DFT results

| formula | case | functional | remark | molecular adsorption energy (negative if bound) [eV] |
|---|---|---|---|---|
| a-HfO2 with an OH site density of 6.7 sites/nm² | HfCl4 adsorbed on a full inhibitor layer of acetylacetone (enol) (bound by Hacac + OH* → C5H7O2* + H2O; 3.3 per nm²), less one molecule per cell,, 1.19 nm² cell | optB88-vdW//r²SCAN+rVV10 | not checked against measurements; one patch of a glass that a learned potential made | -1.29 |
| bare TiN(100) | bis(N,N'-diisopropylacetamidinato)manganese adsorbed, 1.78 nm² cell | optB88-vdW//r²SCAN+rVV10 | not checked against measurements | -2.56 |
| bare Ru(0001) slab | bis(ethylcyclopentadienyl)ruthenium adsorbed on a full inhibitor layer of 1,3-diisopropylimidazol-2-ylidene (bound by IiPr → C9H15N2* + ½ H2; 1.9 per nm²), 1.57 nm² cell | rev-vdW-DF2//r²SCAN+rVV10 | not checked against measurements | -0.58 |
| bare W(110) | triisobutylaluminium adsorbed on a full inhibitor layer of butanethiol (bound by BuSH → C4H9S* + ½ H2; 6.1 per nm²), 1.48 nm² cell | r²SCAN+rVV10 | not checked against measurements | -0.54 |